With DFT-PBEsol, we obtain for Mg2ScAg [P4/mmm, no. 123] (remark: doubtful: the cell and its end members may not have kept one structure) an enthalpy of mixing ΔH_mix from the Pm-3m end members MgSc and MgAg of 20.79 meV/atom.